BaSe2Zn (001) surface [No. 62], t_film = 22.8 Å by DFT (r2SCAN) → γ_surf 0.55 J m-2
BaO7Sb2Sr [No. 38] by DFT (r2SCAN) → theoretical density 6.028 g/cc, mean NN distance 2.068 Å, a-axis lattice constant 5.771 Å, b lattice parameter 4.010 Å, unit-cell edge length c 27.63 Å, average distance from Sr to its 6 nearest neighbors 2.608 Å
BeNaP (100) surface [No. 129], t_film = 5.6 Å by hybrid DFT (HSE06) → calculated electronic band gap 1.43 eV
RuRh2NiAl4 [P4mm], (110) surface, 10.5 Å film by DFT (r2SCAN) → γ_surf 2.10 J m-2
Sn2Se3 [Pnma], (001) surface, 14.3 Å film by DFT (r2SCAN) → calculated electronic band gap 0.65 eV
zincblende MgTe, Sn_{Te} center, 1/27 substitution by DFT (r2SCAN) → a-axis lattice constant 6.475 Å, average distance from the impurity site to the 4 nearest atoms 2.879 Å, change in average atomic volume 0.416 %
Co4IrZr [No. 216], Co_{Ir}^0 center, 24-atom supercell, referenced to the pure elements by vdW-DF (remark: doubtful: it includes the strain energy of another functional's geometry) → ΔEf 0.67 eV
CdZn3Se2Te2 [P3m1], Hg substituting for Cd, 1 in 4 by r²SCANh → calculated largest energy gap near the Fermi level 0.843 eV, calculated ε(lowest unoccupied) − ε(highest occupied) 0.843 eV
Ni5Pd7, film, in (100) orientation,, ~11 Å thick, outermost Ni replaced by Cu by DFT (PBEsol) → work function 5.06 eV
Au4Ba3Cu2 (010) surface [No. 12], t_film = 6.9 Å by optB88-vdW → DOS within ~0.2 eV of EF 0.352 states/eV per atom
BMg3N3 [No. 123] by DFT (r2SCAN) → a-axis lattice constant 3.077 Å, unit-cell edge length c 7.845 Å
HfPdSi [P21/m], neutral Hf vacancy (next to 5 Hf, 5 Pd and 5 Si), 36-atom cell by DFT (r2SCAN) → DOS within ~0.4 eV of EF 0.308 states/eV per atom